First-principles data

We ran r2SCAN with half a core hole on an O atom (of a hydroxyl; neighbours In at 2.23 Å (which has 6 O), In at 2.28 Å (6 O), In at 2.29 Å (6 O); H at 0.986 Å; 0.99 Å from the defect) at interstitial H (charge +1; as a hydroxyl; nearest metals In at 2.9 Å, In at 2.9 Å, In at 2.9 Å, In at 3.1 Å and In at 3.1 Å) in amorphous In2O3 (1 eV broadening, energy scale calibrated to ZnO's measured peak) (remark: not checked against measurements; a learned potential made the glass) and found that its peak cross-section of the O K-edge absorption (1st of 2 peaks) is 0.96 Mb and its peak cross-section of the O K-edge absorption (2nd of 2 peaks) is 1.28 Mb.